Calculated properties

[r²SCAN] LaTiGe [P4/nmm]: shear modulus = 40.2 GPa, Young's modulus of elasticity = 99.7 GPa, ν = 0.24, ρ_calc = 6.02 g/cm3, K = 63.0 GPa, universal anisotropy index A^U = 0.36
[r²SCAN] PuNi4 [C2/m]: shear modulus = 65.1 GPa, Young's modulus of elasticity = 171 GPa, ν = 0.31, ρ_calc = 11.7 g/cm3, K = 152 GPa, universal anisotropy index A^U = 0.18 [measured: density = 11.3 g/cm³ (PuNi4 type, monoclinic, X-ray)]
[r²SCAN] BaZnF4 [Pnma]: shear modulus = 27.1 GPa, Young's modulus of elasticity = 70.4 GPa, ν = 0.30, ρ_calc = 5.23 g/cm3, K = 55.0 GPa, universal anisotropy index A^U = 0.78
[r²SCAN] CaZn2WN4 [Pmn2_1]: shear modulus = 49.3 GPa, Young's modulus of elasticity = 131 GPa, ν = 0.33, ρ_calc = 6.33 g/cm3, K = 128 GPa, universal anisotropy index A^U = 0.39
[r²SCAN] Sc5CoGa4 [P4/mmm]: shear modulus = 36.8 GPa, Young's modulus of elasticity = 96.9 GPa, ν = 0.31, ρ_calc = 5.17 g/cm3, K = 86.9 GPa, universal anisotropy index A^U = 8.2
[r²SCAN] MgPd2Bi [Fm-3m]: shear modulus = 22.8 GPa, Young's modulus of elasticity = 63.6 GPa, ν = 0.40, ρ_calc = 10.1 g/cm3, K = 104 GPa, universal anisotropy index A^U = 1.3
[r²SCAN] MnRhIr3 [Cm]: shear modulus = 171 GPa, Young's modulus of elasticity = 426 GPa, ν = 0.25, ρ_calc = 17.5 g/cm3, K = 279 GPa, universal anisotropy index A^U = 0.34
[r²SCAN] Ca5Ir19P12 [P-62m]: shear modulus = 77.6 GPa, Young's modulus of elasticity = 208 GPa, ν = 0.34, ρ_calc = 12.9 g/cm3, K = 217 GPa, universal anisotropy index A^U = 0.05